DFT results

DFT-PBEsol run on D022 NbAl₃, shear strain of +2.25% between the [110] and [001] directions (remark: without LO-TO splitting) finished: highest-frequency Γ mode without LO–TO splitting = 360 cm^-1
optB88-vdW run on NbW₂MoSe₈ (space group Imm2) (remark: doubtful: it includes the strain energy of another functional's geometry) finished: E_f = -0.61 eV atom⁻¹
DFT (r2SCAN) run on ZrS₂, free-standing 2D crystal, +4.8% in-plane uniaxial strain perpendicular to the shortest lattice vector finished: ionization energy = 6.77 eV
DFT-PBEsol run on Nb₄Zn₃Ga₆Si₃ (space group Pmm2) finished: E_f = -0.32 eV atom⁻¹